RPBE//rev-vdW-DF2 predicts that the reaction Ru(CH3)Cp(CO)2(g) + 6 (CH3)2NNH2(g) → Ru(s) + 6 CH3NCH2(g) + 6 HCN(g) + 2 CO(g) + 10 H2(g) (remark: this method missed its lab check, putting depositions too far uphill) has a reaction energy (electronic) of 9.84 eV, a reaction Gibbs energy at 200 °C with all gaseous species at partial pressures of 1 bar of -4.88 eV, a reaction Gibbs energy at 300 °C with all gaseous species at partial pressures of 1 bar of -7.32 eV and a reaction Gibbs energy at 400 °C with all gaseous species at partial pressures of 1 bar of -9.79 eV.
detailed balance with unit sticking on optB88-vdW//rev-vdW-DF2 gives CH4(ads) on NiSi(111) with Ni/Si termination (remark: the same calculation in rev-vdW-DF2 missed its lab check on binding energies) a log10 of the desorption rate constant in s⁻¹ at 200 °C of 10.7, a log10 of the desorption rate constant in s⁻¹ at 300 °C of 10.9 and a log10 of the desorption rate constant in s⁻¹ at 400 °C of 11.0.
r2SCAN+rVV10 gives B2H6(ads) on clean Mo(110) (coverage 0.89 per nm², reacted: split into B2H5 (on Mo) and H (on Mo), 2 B-H bonds opened) a closest bonding distance of adsorbate B to surface Mo of 2.29 angstrom and a closest bonding distance of adsorbate H to surface Mo of 1.87 angstrom.
r2SCAN-D4//ωB97X-D3(BJ) gives gaseous SnCl4(NH3) (name: amminetetrachlorotin) (remark: not checked against measurements) an ionization energy without geometry relaxation of 10.33 eV, an adiabatic ionization energy of 9.80 eV, an E(neutral) − E(anion) with both at the neutral equilibrium geometry of 0.94 eV, an adiabatic electron affinity of 2.21 eV and a first VDE of the corresponding monoanion of 3.56 eV.
ωB97M-V//ωB97X-D3(BJ) gives the MnI⁺ + I dissociation pathway of isolated MnI2⁺ (remark: not checked against measurements; includes a large, rough spin-orbit shift; spin-contaminated) a D(0 K) of 1.27 eV.
DFT-r2SCAN gives GaN (P63mc) (wurtzite structure, under a constant hydrostatic tension of 2 GPa, in tension along [0001], other stresses relaxed, stress and strain counted from the hydrostatic state) a dilatation at 13.2% applied strain in tension of 10.6 %, a dilatation at 13.8% applied strain in tension of 11.2 %, a dilatation at 14.4% applied strain in tension of 11.9 % and a dilatation at 15% applied strain in tension of 12.7 %.
RPBE gives a single Co adatom on bare Ti-terminated TiN(111) (remark: the same calculation in r2SCAN+rVV10 missed its lab check on metal adatoms; functionals disagree on its spin; the slab's magnetism may be an artefact) an energy change on adsorbing an isolated atom on the surface (negative if bound) of -3.961 eV.
scalar-relativistic Hartree-Fock predicts that an isolated pair of neutral Ag and La atoms (lowest electronic state found, relative to the separate atoms) (remark: not checked against measurements) has an interaction energy at a separation of 2.4 Å of 1.290 eV.
DD-r2SCAN + one-dimensional multiphonon theory with HSE06 coupling gives Os on Zr's site in monoclinic ZrO2 (P21/c) (net spin 1 μB at charge -3 and 0 μB at charge -4, in a metastable form at charge -3) (remark: one charge is never the lowest (negative U); the repulsion is overstated; such values missed their lab check badly, and real capture can be far faster) an electron-capture cross section of the -3 charge state at 300 K, direct multiphonon process of 1.2e-20 cm².
rev-vdW-DF2 on r2SCAN+rVV10 geometries gives the reaction P=O + NH3 → P(NH2)-OH of one molecule with one P=O bond in Si32P4O74 supercell representing PSG with Si/P = 8 (at one 1.45 Å bond picked for a low transition state and for a low product, with the attacked P bonded to 4 O, and the double bond's O to 1 P) (remark: barely checked against measurements; the glass is a bond-switching model; probably about 0.2 eV too low, to judge by coupled cluster on molecules) a relative TS energy ΔETS (w.r.t. the gas-phase reactant and guest-free glass) of 1.21 eV.
ωB97M-V//r2SCAN+rVV10 predicts that the reaction Al(C2H5)2* + F* + C2H6(g) → Al(C2H5)3* + HF(g) at a top Al atom (originally bonded to 4 F and 2 O) on amorphous AlOF (in a rebuilt form of the surface, 1.39 nm² cell) (remark: not checked against measurements; a state may be metastable; one site of one small amorphous model) has an energy change on ligand uptake of 4.42 eV.
DFT-r2SCAN predicts that an O atom (bonded to 1 In and 2 Ga; 3.20 Å from the defect) at an O vacancy (charge 0; the missing O was bonded to 1 In and 3 Zn; nearest metals Zn at 1.6 Å, Zn at 1.8 Å, In at 1.9 Å, Zn at 2.5 Å and Ga at 3.3 Å) in glassy InGaZnO4 (remark: such values missed their lab check; a learned potential made the glass) has a NQCC C_Q for ¹⁷O of 4.34 MHz and an EFG asymmetry parameter η of 0.40.
LDA on r2SCAN+rVV10 geometries predicts that an isolated slab with 12 metal-atom layers built from bulk P42/nmc HfO2 in the (100) orientation (indexed with a = 3.6 Å, b = 3.6 Å, c = 5.2 Å, no adsorbates) (remark: not checked against measurements) has a relative energy of the parent bulk polymorph, referenced to bulk monoclinic P21/c of 114.6 meV per cation.
r2SCAN+rVV10 gives the removal of one surface atom as H2O(g) on (111)-oriented bixbyite-phase Y2O3 with HF adsorbed on its previously bare surface at an areal density of 9.3 nm⁻² (1.94 nm² surface cell) (remark: not checked against measurements; a rebuilt layer, which a real surface needn't reach; an upper bound) a minimum removal energy over the sites sampled, any ligands coming from the surface of 0.84 eV.
DFT-HSE06 gives O vacancy with added Se near the amorphous SiO2/amorphous InGaZnO4 interface (model 2) (within non-crystalline InGaZnO4, 1.2 Å from interface no. 1) (remark: one site in one model; the defect moves or rebonds away from this site; a nearby site is lower; a lower structure may be missing; its depth differs with its charge; not checked against measurements) an energy required to remove the Se atom to a free neutral atom at fixed defect charge +2 of 1.30 eV, an E_bind of Se (isolated-atom reference, positive = stable against loss of the atom), EF at the amorphous InGaZnO4 VBM of 1.30 eV and a Se binding energy with EF at midgap of a-InGaZnO4 (free-atom reference, positive = bound) of 1.30 eV.
scalar-relativistic Hartree-Fock predicts that an isolated pair of neutral O and Bi atoms (lowest electronic state found, relative to the separate atoms) (remark: not checked against measurements; lacks spin-orbit coupling, which matters here) has an interaction energy at a separation of 0.9 Å of 137.5 eV, an interaction energy at a separation of 1 Å of 87.64 eV, an interaction energy at a separation of 1.1 Å of 55.71 eV, an interaction energy at a separation of 1.2 Å of 33.81 eV, an interaction energy at a separation of 1.3 Å of 19.77 eV and an interaction energy at a separation of 1.4 Å of 11.03 eV.
DFT-r2SCAN gives a Ga atom (bonded to 4 O; 2.87 Å from the defect) at an O vacancy holding two H (charge 0; as two H on metals; the missing O was bonded to 1 Ga and 3 Zn; nearest metals Ga at 1.9 Å, Zn at 2.0 Å, Zn at 2.0 Å, Zn at 2.3 Å and Ga at 3.4 Å) in amorphous InGaZnO_x (In/Ga/Zn molar ratio 1/3/6) (remark: such values missed their lab check; a learned potential made the glass) a ⁷¹Ga quadrupolar coupling constant C_Q of -10.4 MHz and an EFG asymmetry parameter η of 0.80.
DFT (LDA) gives a MgO/CaO superlattice (rock salt, (001) orientation) (alternating 1 and 1 cation layers, zero stress, space group P4/mmm, pseudocubic axes with a ≤ b) (remark: the same calculation in PBEsol on the r2SCAN+rVV10 structure missed its lab check) an electronic contribution to the permittivity along a of 3.68, an ε∞ along b of 3.68 and a c-axis electronic dielectric constant of 3.64.
ωB97M-V//ωB97X-D3(BJ) gives gaseous pyrazine (remark: more diffuse functions might bind the anion more; the ion is at best metastable) an adiabatic electron affinity of -0.03 eV.
r2SCAN on r2SCAN+rVV10 geometries predicts that a Cl atom (bonded to Si of the surface) of reacted HCl (split into Cl (on Si) and H (on Si)) on bare Si(100), with buckled dimers (p(2×2)) (coverage 0.85 per nm²) (remark: other products may be lower) has a ground-state Bader charge of Cl of -0.76 e, a Bader charge on Cl in the core-hole state, including the charge of the hole of -0.02 e and an extra electrons in the adsorbate's Bader volumes with the core hole relative to the ground state (overestimate of charge transfer) of 0.26.
LAK on r2SCAN geometries predicts that an O atom (bonded to 3 In and 1 Zn at 1.91 to 2.24 Å) in amorphous In-Ga-Zn oxide (In:Ga:Zn = 3:1:2) (defect-free, quenched sample 4) (remark: such values missed their lab check; a learned potential made the glass) has a NQCC C_Q for ¹⁷O of 2.29 MHz.
transition-state theory on rev-vdW-DF2//r2SCAN+rVV10 gives the reaction SiH2Cl2(g) → SiH2Cl* + Cl* (dissociative adsorption; SiH2Cl goes to the Sn atom and Cl to the Si atom) at the two atoms of one dimer (bare Si and bare Sn) on otherwise H-covered Si(001) with a (2×1) reconstruction (2.36 nm² surface cell) (remark: r2SCAN+rVV10 missed its lab check on barriers; a barrierless path may exist) a log10 of the rate constant in s⁻¹ from the adsorbed state at 800 °C of 9.9 and a log10 of the rate constant in s⁻¹ from the adsorbed state at 1000 °C of 10.2.
optB88-vdW//rev-vdW-DF2 predicts that the reaction W(C6H6)2(g) + 5 SiH2Cl2(g) → WSi2(s) + 3 SiCl2(g) + 6 C2H2(g) + 3 H2(g) + 4 HCl(g) (remark: this method missed its lab check, putting depositions too far uphill) has a reaction energy (electronic) of 17.93 eV, a reaction Gibbs energy at 200 °C with all gaseous species at partial pressures of 1 bar of 9.81 eV, a reaction Gibbs energy at 300 °C with all gaseous species at partial pressures of 1 bar of 8.30 eV and a reaction Gibbs energy at 400 °C with all gaseous species at partial pressures of 1 bar of 6.77 eV.
DFT-PBEsol gives an adsorbed Si atom on Pd/Si-terminated Pd2Si(0001) (Fe2P type) (bulk-terminated, minimum-surface-energy termination) (remark: the same calculation in r2SCAN missed its lab check on pure metals' adatoms; the crystal distorts easily, so it may depend on the cell) an Em of 1.02 eV and a ΔEf + ΔEm for diffusive transport, stoichiometric crystal at 300 °C of 1.80 eV.
rev-vdW-DF2 gives the reaction SiIOH* → OH* + SiI* on Si-terminated Mo3Si(110) (remark: not checked against measurements) a reaction energy with each species adsorbed separately of 0.32 eV.
PBEsol + Boltzmann transport with a constant relaxation time predicts that IrZrSi (#62) (r2SCAN cell and atomic positions, with c > a > b) (remark: the same calculation in r2SCAN missed its lab check on Hall coefficients for a constant mean free path; the mean Hall coefficient's sign depends on the scattering that is assumed) has a low-field Hall coefficient R0 for H ∥ a at T = 295 K of -0.427 ×10⁻¹⁰ m³/C, an initial slope dρ_H/dB of the ordinary Hall resistivity for B ∥ b at 295 K (negative if electron-like) of 2.17 ×10⁻¹⁰ m³/C, an ordinary part of the weak-field Hall coefficient at 295 K for H//c (RH < 0 if electron-like) of -1.83 ×10⁻¹⁰ m³/C and an ordinary RH at 295 K (low-field limit, directional average, negative if electron-like) of -0.028 ×10⁻¹⁰ m³/C.
HSE06-D3//r2SCAN+rVV10 predicts that AlMe2Cl adsorbed on AlN(10-10), with one OH on each top Al and one H on each top N (molecularly adsorbed at 1.08 per nm²) (remark: not checked against measurements; the surface is metastable, as it has a lower form) has an adsorption energy relative to ½ [AlMe2Cl]2 of -1.17 eV.
r2SCAN+rVV10 predicts that polar orthorhombic (Pca21) Hf0.5Zr0.5O2 with Sc on 6.25% of the cation sites and compensating vacancies on 1.56% of the O sites ((111) film at +3% biaxial strain, one quasi-random Hf15Zr15Sc2O63 cell, uniform polarization reversal through the tetragonal structure) has a V‡ per cation site of 34.32 Å^3 and a theoretical band-gap energy (at the transition state) of 4.15 eV.
transition-state theory on ωB97M(2)//PBE0-D3(BJ) gives the gas-phase reaction Si(vinyl)F3 → SiHF3 + C2H2 (remark: not checked against measurements) a log10(k∞/s⁻¹) at 200 °C of -29.6, a log10(k∞/s⁻¹) at 300 °C of -22.1 and a log10(k∞/s⁻¹) at 400 °C of -16.8.
B2GP-PLYP-D3(BJ)//ωB97X-D3(BJ) predicts that the gas-phase DEA reaction H2CN + e⁻ → CH2⁻ + N (parent molecule: methaniminyl radical) (remark: not checked against measurements) has a thermodynamic energy threshold E_thr at 0 K of 5.74 eV.
r2SCAN-D4//ωB97X-D3(BJ) predicts that the gas-phase dissociative ionization e⁻ + AlMe3(NH3) → AlMe2(NH3) + CH3⁺ + 2 e⁻ (remark: not checked against measurements) has a thermodynamic energy threshold E_thr at 0 K of 13.53 eV.
DFT (LDA) gives 2L MoSe2 (R-type, AbA BcB → AbA CaC sliding) (out-of-plane pressure of 8 GPa, stacking labeled bottom to top, anions in uppercase) (remark: not checked against measurements) a shear domain wall energy (Frenkel-Kontorova model) of 1.969 eV/nm, a line energy of a tensile domain wall in the Frenkel-Kontorova model of 3.132 eV/nm and a domain wall width w_tensile (FK model) of 2.88 nm.